Simulation summary

ZnSiN₂ [R3m, no. 160], at 10 gigapascals by PBEsol+D3 → calculated direct band gap 1.052 eV
Sr3CaMg2 [P4/mmm], on the lattice of Ba3CaMg2 by HSE06 → density of electronic states g(E) within roughly 0.2 eV on either side of the Fermi level 0.906 states/eV per atom
L11 PtCu [R-3m] by HSE03 → calculated electronic band gap 0.00 eV
In₄AlAs₃Sb₂ [R3m, no. 160], +0.75% isotropic strain within the (0001) plane by MACE-MPA-0 (machine-learned potential) → mean atomic volume 31.2 Å3/atom
BeHgMg₂Se₄ [R3m, no. 160] by MACE-MPA-0 (machine-learned potential) → isotropic shear modulus μ (Hill approximation) 16.78 GPa, aggregate Young's modulus Y (VRH) 45.30 GPa, elastic constant C11 72.36 GPa, elastic constant C12 36.78 GPa, elastic constant C13 33.65 GPa, elastic constant C33 102.5 GPa
Rb2ZnH4 [I4/mmm] by HSE06 → minimum optical phonon frequency ω_min at the Γ point (imaginary modes negative) -301.1 cm^-1
Li₄SO₃H₄ [Pm, no. 6] by r2SCAN → E_form -1.41 eV per atom
MgZnTe₂ [R3m, no. 160], -0.75% isotropic strain within the (0001) plane by r2SCAN → length of lattice vector a 4.403 angstrom, lattice parameter c 22.01 angstrom, density ρ 4.651 g/cc, average nearest-neighbour interatomic distance 2.682 angstrom, shortest Zn–neighbor distance in the first coordination shell 2.652 angstrom, longest Zn bond length in the first coordination shell 2.681 angstrom
Na3GaP2O8 [C2/m], on the lattice of Na3InP2O8 by HSE06 → calculated direct band gap 5.811 eV
ZnSb₂ [I4₁22, no. 98] by HSE06 (remark: without LO-TO splitting) → ω_max(Γ) 183 cm^-1
AlPO₄ [Cmcm, no. 63] by GW (G0W0 from HSE06) → calculated electronic band gap 8.89 eV [expt.: AlPO4 (phase not stated): optical gap = 8.1 eV]
D022 NbNi₃, +1% [110] uniaxial strain by PET-OMat-S (machine-learned potential) → minimum optical phonon frequency ω_min at the Γ point (imaginary modes negative) 173.1 cm^-1